* Sc₃Cu₂Cd (#123): r2SCAN meta-GGA average atomic basin volume of scandium from Bader analysis 12.1 Å³, average atomic basin volume of copper from Bader analysis 23.1 Å³, average atomic basin volume of cadmium from Bader analysis 28.7 Å³
* Ca2YSnN (P4/mmm): r2SCAN meta-GGA average atomic basin volume of calcium from Bader analysis 13.9 Å³, average atomic basin volume of yttrium from Bader analysis 17.3 Å³, average atomic basin volume of tin from Bader analysis 49.6 Å³, average atomic basin volume of nitrogen from Bader analysis 18.2 Å³
* TmRuB₂ (#62): r2SCAN meta-GGA average atomic basin volume of thulium from Bader analysis 13.3 Å³, average atomic basin volume of ruthenium from Bader analysis 16.6 Å³, average atomic basin volume of boron from Bader analysis 9.1 Å³
* TlSrInF₆ (#74): r2SCAN meta-GGA average atomic basin volume of thallium from Bader analysis 33.4 Å³, average atomic basin volume of strontium from Bader analysis 16.9 Å³, average atomic basin volume of indium from Bader analysis 11.4 Å³, average atomic basin volume of fluorine from Bader analysis 16.6 Å³
* AuS₃Br (#1): r2SCAN+rVV10 average atomic basin volume of gold from Bader analysis 28.5 Å³, average atomic basin volume of sulfur from Bader analysis 22.4 Å³, average atomic basin volume of bromine from Bader analysis 33.5 Å³
* ZrV(PO₄)₃ (#161): r2SCAN meta-GGA average atomic basin volume of zirconium from Bader analysis 10.0 Å³, average atomic basin volume of vanadium from Bader analysis 6.3 Å³, average atomic basin volume of phosphorus from Bader analysis 2.8 Å³, average atomic basin volume of oxygen from Bader analysis 16.3 Å³
* HfPd₆Ga (#123): r2SCAN meta-GGA average atomic basin volume of hafnium from Bader analysis 12.2 Å³, average atomic basin volume of palladium from Bader analysis 16.2 Å³, average atomic basin volume of gallium from Bader analysis 12.3 Å³
* Pd₁₄ZnAs (#38): r2SCAN meta-GGA average atomic basin volume of palladium from Bader analysis 15.2 Å³, average atomic basin volume of zinc from Bader analysis 10.8 Å³, average atomic basin volume of arsenic from Bader analysis 14.3 Å³
* Y₂Pt₃Al₅ (#36): r2SCAN meta-GGA average atomic basin volume of yttrium from Bader analysis 14.8 Å³, average atomic basin volume of platinum from Bader analysis 34.6 Å³, average atomic basin volume of aluminum from Bader analysis 9.4 Å³
* RbPd₂F₅ (#74): r2SCAN meta-GGA average atomic basin volume of rubidium from Bader analysis 26.3 Å³, average atomic basin volume of palladium from Bader analysis 15.8 Å³, average atomic basin volume of fluorine from Bader analysis 14.2 Å³
* CrRu₅Ga₄ (#123): r2SCAN meta-GGA average atomic basin volume of chromium from Bader analysis 9.6 Å³, average atomic basin volume of ruthenium from Bader analysis 16.2 Å³, average atomic basin volume of gallium from Bader analysis 10.8 Å³
* LaI₂ (lanthanum diiodide) (#139): r2SCAN+rVV10 average atomic basin volume of lanthanum from Bader analysis 25.0 Å³, average atomic basin volume of iodine from Bader analysis 41.7 Å³
* SrZrN₂ (#129): r2SCAN meta-GGA average atomic basin volume of strontium from Bader analysis 19.1 Å³, average atomic basin volume of zirconium from Bader analysis 11.8 Å³, average atomic basin volume of nitrogen from Bader analysis 18.6 Å³
* AgCrO₄ (#12): r2SCAN+rVV10 average atomic basin volume of silver from Bader analysis 15.1 Å³, average atomic basin volume of chromium from Bader analysis 7.3 Å³, average atomic basin volume of oxygen from Bader analysis 14.7 Å³
* BiCoSe (#198): r2SCAN meta-GGA average atomic basin volume of bismuth from Bader analysis 23.3 Å³, average atomic basin volume of cobalt from Bader analysis 12.6 Å³, average atomic basin volume of selenium from Bader analysis 21.8 Å³
* MnV₂SbO₈ (#65): r2SCAN+U average atomic basin volume of manganese from Bader analysis 7.7 Å³, average atomic basin volume of vanadium from Bader analysis 7.0 Å³, average atomic basin volume of antimony from Bader analysis 8.7 Å³, average atomic basin volume of oxygen from Bader analysis 11.7 Å³
* La2Ru2Ga2C (C2/m): r2SCAN meta-GGA average atomic basin volume of lanthanum from Bader analysis 22.4 Å³, average atomic basin volume of ruthenium from Bader analysis 21.0 Å³, average atomic basin volume of gallium from Bader analysis 20.3 Å³, average atomic basin volume of carbon from Bader analysis 12.6 Å³
* PbFeO₄ (#13): r2SCAN+U average atomic basin volume of lead from Bader analysis 13.5 Å³, average atomic basin volume of iron from Bader analysis 7.0 Å³, average atomic basin volume of oxygen from Bader analysis 12.2 Å³
* FeF2 (C2/m): r2SCAN+U average atomic basin volume of iron from Bader analysis 10.0 Å³, average atomic basin volume of fluorine from Bader analysis 14.1 Å³
* Ba₃CaY₃Te₈ (#166): r2SCAN+rVV10 average atomic basin volume of barium from Bader analysis 29.2 Å³, average atomic basin volume of calcium from Bader analysis 14.9 Å³, average atomic basin volume of yttrium from Bader analysis 16.9 Å³, average atomic basin volume of tellurium from Bader analysis 49.6 Å³
* CoNi₂Ir (#10): r2SCAN meta-GGA average atomic basin volume of cobalt from Bader analysis 10.1 Å³, average atomic basin volume of nickel from Bader analysis 10.5 Å³, average atomic basin volume of iridium from Bader analysis 15.8 Å³
* CaY₃Pt₄ (#6): r2SCAN meta-GGA average atomic basin volume of calcium from Bader analysis 13.2 Å³, average atomic basin volume of yttrium from Bader analysis 15.3 Å³, average atomic basin volume of platinum from Bader analysis 29.7 Å³
* Sc₄PtCu₂Al (#166): r2SCAN meta-GGA average atomic basin volume of scandium from Bader analysis 11.4 Å³, average atomic basin volume of platinum from Bader analysis 30.6 Å³, average atomic basin volume of copper from Bader analysis 21.4 Å³, average atomic basin volume of aluminum from Bader analysis 23.5 Å³
* Sr2Pd2Ge (Fdd2): r2SCAN meta-GGA average atomic basin volume of strontium from Bader analysis 20.0 Å³, average atomic basin volume of palladium from Bader analysis 26.5 Å³, average atomic basin volume of germanium from Bader analysis 26.7 Å³